Calculated properties

We ran DFT (r2SCAN) on HfTi<sub>4</sub>Al<sub>2</sub>N<sub>7</sub> (space group R3m) and found that its calculated E<sub>gap</sub> is 0.00 eV.